r2SCAN+U predicts that K3PaNp2O9 (C2) has a neptunium 6d occupation number per atom of 1.6, an occupied Np 6d band center relative to the valence band maximum of -3.79 eV, a neptunium 5f occupation number per atom of 3.6, an occupied Np 5f band center relative to the valence band maximum of -1.61 eV, an oxygen 2p occupation number per atom of 4.7 and an occupied O 2p band center relative to the valence band maximum of -2.84 eV.

r²SCAN gives MnPd2Pt5 (I4/mmm) a saturation magnetization of 0.52 T and a spin polarisation P(EF) of 13 %.

r2SCAN+rVV10 gives C18H8N5S2 (P2_1/m) a plasma frequency ωp of 0.75 eV, a Fermi-surface rms average of vF of 1.45 ×10⁵ m/s, an interconnect figure of merit ρλ of 131 ×10⁻¹⁶ Ω m², a minimum unscreened plasma frequency of 0.09 eV, a maximum plasma energy ħω_p of 1.30 eV and a ρλ along the most favorable axis of 44.3 ×10⁻¹⁶ Ω m².

r2SCAN+rVV10 predicts that Pb2RuO5 (I4mm) has a theoretical Eg^dir (with SOC) of 1.00 eV.